PbAl2O4 in Ama2, no. 40 by r2SCAN → bulk modulus 74 GPa
LuPt2Ga2 in P-3m1, no. 164 by r2SCAN → volume 18.8 Å³/atom
Cr3Rh2O12 in P2_1/c, no. 14 by r2SCAN+U with independent particles and r2SCAN+U's gap → spread of the onset of absorption between polarisations 0.07 eV, electronic permittivity by independent particles 9.90, absorption coefficient at 589 nm 39.36 per μm, limiting solar efficiency of a film 30 nm thick 17.3 %
NaInSn in P63mc by r2SCAN → volume 26.8 Å³/atom
Y3C12Se2 in P-3m1, no. 164 by rev-vdW-DF2 → computed band gap 0.00 eV
AlSi3C3N in P3m1 by HSE06 → computed least direct gap 4.88 eV, density 3.24 g/cm³, energy above competing phases 27 meV/atom
Cu2Ga2Te3Se in C2, no. 5 by HSE06 → computed band gap 1.34 eV
BeZrO3 in R-3c, no. 167, temperature: 300 by Boltzmann equation in r2SCAN → mean lattice thermal conductivity at 300 K by the Boltzmann equation in r2SCAN 13.74 W/(m K), lattice thermal conductivity in r2SCAN at 300 K in the worst direction 13.5 W/(m K), ratio of the best direction's lattice thermal conductivity to the worst's at 300 K by the Boltzmann equation in r2SCAN 1.03, mean width of the phonons, as a share of their frequency, at 300 K by the Boltzmann equation in r2SCAN 1.49 %, share of the lattice thermal conductivity that is tunnelling between modes at 300 K by the Boltzmann equation in r2SCAN 2.78 %
Laves phase Mg2Cu3Si by r2SCAN → energy of formation -0.24 eV/atom
α-SeO2 by Boltzmann equation in r2SCAN+rVV10 → share of the lattice thermal conductivity that is tunnelling between modes at 300 K by the Boltzmann equation in r2SCAN 13.25 %, ratio of the best direction's lattice thermal conductivity to the worst's at 300 K by the Boltzmann equation in r2SCAN 2.88, lattice thermal conductivity in its worst direction at 300 K by the Boltzmann equation in r2SCAN 1.45 W/(m K), mean width of the phonons, as a share of their frequency, at 300 K by the Boltzmann equation in r2SCAN 3.14 %, mean lattice thermal conductivity in r2SCAN with dispersion forces at 300 K 2.4 W/(m K)
KSrGeNbO6 in F-43m, no. 216 by r2SCAN → energy of formation -2.61 eV/atom
CaThV2O8 in I-4m2, no. 119 by r2SCAN+U → density 4.89 g/cm³, energy above competing phases -63 meV/atom
CrF2 in P4_2/mnm, no. 136 by HSE06 → net moment 0.00 μB/atom
NF3 in I-43m, no. 217, (321) facet by r2SCAN+rVV10 → surface energy 0.05 J/m2
Be12BC5 in P4/nmm by r2SCAN → energy of formation -0.22 eV/atom
K3NiO4 in Fmm2 by r2SCAN+U → largest atomic moment 2.08 μB, magnetisation 0.43 T, lead of parallel spins over the best other order 2 meV per magnetic atom
MgCd4Se5 in I-4 by strained cells' stresses (r2SCAN+rVV10) → longitudinal modulus, as AMSET was given it 73 GPa
AuSi3C4As in P3m1, no. 156, temperature: 300 by Boltzmann equation in r2SCAN → mean lattice thermal conductivity at 300 K by the Boltzmann equation in r2SCAN 114.28 W/(m K), lattice thermal conductivity in r2SCAN at 300 K in the worst direction 43.85 W/(m K), ratio of the lattice thermal conductivity in r2SCAN at 300 K in the best direction to that in the worst 3.4, mean width of the phonons, as a share of their frequency, in r2SCAN at 300 K 0.3 %, share of the lattice thermal conductivity that is tunnelling between modes at 300 K by the Boltzmann equation in r2SCAN 0.05 %
Pb2CdS3 in P-3m1, no. 164 by DD-RSH-CAM with spin-orbit coupling → computed band gap 0.93 eV
CdSb2 in P2_1/c, no. 14 by Boltzmann equation in r2SCAN+rVV10 → share of the lattice thermal conductivity that is tunnelling between modes at 300 K by the Boltzmann equation in r2SCAN 4.22 %, ratio of the best direction's lattice thermal conductivity to the worst's at 300 K by the Boltzmann equation in r2SCAN 1.48, lattice thermal conductivity in its worst direction at 300 K by the Boltzmann equation in r2SCAN 2.17 W/(m K), mean width of the phonons, as a share of their frequency, at 300 K by the Boltzmann equation in r2SCAN 2.03 %, mean lattice thermal conductivity at 300 K by the Boltzmann equation in r2SCAN 2.58 W/(m K)
IrPTe in Pbca, no. 61 by r2SCAN → lattice thermal conductivity along a at 300 K by the Boltzmann equation in r2SCAN 27.45 W/(m K), lattice thermal conductivity along b at 300 K by the Boltzmann equation in r2SCAN 29.70 W/(m K), lattice thermal conductivity along c at 300 K by the Boltzmann equation in r2SCAN 16.97 W/(m K), free path beyond which half of the heat is carried at 300 K by the Boltzmann equation in r2SCAN 119.7 nm, mean lattice thermal conductivity with one isotope of each element at 300 K by the Boltzmann equation in r2SCAN 26.58 W/(m K), share of the heat-carrying phonons' scattering that is by four-phonon collisions at 300 K by the Boltzmann equation in r2SCAN 5.0 %
Pb2Te7O16 in C2, no. 5 by PBE0 → volume 17.8 Å³/atom
TiCu4Si in Cmcm, no. 63 by r2SCAN → energy of formation -0.27 eV/atom
MgBi2 in Pnnm, no. 58 by r2SCAN, intrinsic part, bands filled at 300 K → spin Hall conductivity in r2SCAN 442 ħ/e S/cm, spin Hall conductivity in r2SCAN with the spin along its own flow 374 ħ/e S/cm